PBE predicts that LiCeAlGe2 [P3m1] has a total magnetic moment per atom of 0.0 Bohr magnetons per atom.
HSE06 gives ordered Mg0.5Zn0.5S [Pna21, #33] a computed electronic band gap of 4.1 eV.
HSE06 predicts that I5 Nb1 Zr1 [P-1, #2] has a computed electronic band gap of 1.4 eV.
r2SCAN gives Ge1 Ni1 U1 [Pnma, #62] a largest atomic magnetic moment of 2.14 μB, a net magnetization of 0.00 T, an absolute spin polarisation at the Fermi level of 0.0 % and an energy of the lowest non-ferromagnetic order relative to the ferromagnetic state of -42 meV per magnetic atom.
r2SCAN predicts that B1 Cu2 Ga1 S4 [Pmn21, #31] has a density ρ of 4.30 g cm⁻³, a decomposition energy ΔEd (compound minus competing phases) of 21 meV/atom and an energy of cohesion of 4.14 eV/atom.
r2SCAN+D4 gives Au5 S2 Se1 [C2/m, #12] a volume per atom of 24 A^3/atom.
r2SCAN predicts that NiMnF8 [Imm2] has a largest atomic magnetic moment of 2.25 μB, a net magnetization of 0.00 T and an energy of the lowest non-ferromagnetic order relative to the ferromagnetic state of -1 meV per magnetic atom.
r2SCAN predicts that Lu1 N2 Zr2 [P-3m1, #164] has a volume per atom of 15 A^3/atom.
r2SCAN predicts that Mg1 Ni1 O2 [R-3m, #166] has a heat of formation of -2.1 eV/atom.
r2SCAN predicts that Si1 Ta1 V1 [Pnma, #62] has a heat of formation of -0.7 eV/atom.
r2SCAN gives B1 Re1 W2 [Pnma, #62] a total magnetic moment per atom of 0.0 Bohr magnetons per atom.
RPBE gives TiWC2 [P63/mmc] (compare: mixture) a V0 (RPBE) of 10.34 A^3/atom and a RPBE enthalpy of formation ΔHf at 0 K of -0.462 eV/atom.